Compound  Symmetry  Case  Method  Strain-induced change in total energy [meV per atom]  Uniaxial stress σ (positive in tension) [GPa]
As3 In4 Sb1  Cm  +1.6% strain applied along the [100] axis  DFT (PBEsol)  1.841  1.248
Al10 Co1 Mo1  R-3  -1.5% strain applied along the [1-100] axis  EAM (force field)  1.194  -1.594